DFT results

With HLE17, we obtain for FeCuP2O6 (space group R3, #146) a net magnetization of 0.50 Bohr magnetons per atom. With vdW-DF-C09, we obtain for Ta4CrMn3 (space group P4/mmm, #123) a net magnetization of 0.00 Bohr magnetons per atom. Calculations on FeH3 (space group Pm-3m, #221) with PBEsol yield a net magnetization of 0.15 Bohr magnetons per atom. Calculations on FeNi5Pt (space group Imm2) with BLYP yield a net magnetization of 0.89 Bohr magnetons per atom. With r2SCAN+SOC, we obtain for Mg4TiAg5 (space group P4/mmm, #123) a net magnetization of 0.11 Bohr magnetons per atom. Calculations on K4NiO4 (space group C2/m, #12) (on the lattice of Rb4NiO4) with HSE06 yield a net magnetization of 0.22 Bohr magnetons per atom. Calculations on FeNi9Cu2 (space group P4/mmm, #123) (+2.4% uniaxial strain along [001], other dimensions held) with PBEsol yield a net magnetization of 0.61 Bohr magnetons per atom. With PBEsol, we obtain for MnIrZn4 (space group C2/m) a net magnetization of 0.00 Bohr magnetons per atom. Calculations on Cr5Co (space group Cmmm, #65) with PBEsol (remark: doubtful) yield a net magnetization of 0.44 Bohr magnetons per atom. Calculations on Lu2VNiO6 (space group R-3) with rMS-RPBEl yield a net magnetization of 0.30 Bohr magnetons per atom. Calculations on IrNi5 (space group P-62m, #189) (+0.75% biaxial strain in the (0001) plane) with PBEsol yield a net magnetization of 0.66 Bohr magnetons per atom. Calculations on EuCo4As3 (space group P4/mmm, #123) with PBEsol yield a net magnetization of 0.87 Bohr magnetons per atom. Calculations on MnS (space group R-3m) (on the lattice of MnSe) with LDA yield a net magnetization of 0.00 Bohr magnetons per atom. With BEEF-vdW, we obtain for Sc2MnTiO6 (space group R3, #146) a net magnetization of 0.50 Bohr magnetons per atom. Calculations on Mn3Ir (space group Pm-3n, #223) with r2SCAN (remark: not the ground state) yield a net magnetization of 3.04 Bohr magnetons per atom. Calculations on Fe2PtNi3 (space group P4/mmm) (-2.4% biaxial strain in the (001) plane) with AM05 yield a net magnetization of 1.19 Bohr magnetons per atom.